Simulation summary

LAK on r2SCAN geometries predicts that an In atom (bonded to 5 O; 2.59 Å from the defect) at interstitial H (charge -1; as a hydroxyl; nearest metals Zn at 2.5 Å, In at 2.5 Å, In at 2.6 Å, Zn at 2.6 Å and In at 3.6 Å) in low-density amorphous InGaZnO4 (5.24 g/cm³) (remark: such values missed their lab check, which had only other elements; a learned potential made the glass; metals trap two of the electrons, and in HSE06 such forms are almost never as stable as charge +1; includes a lasting rearrangement of the glass) has a ¹¹⁵In quadrupole coupling C_Q (eQV_zz/h) of 182 MHz.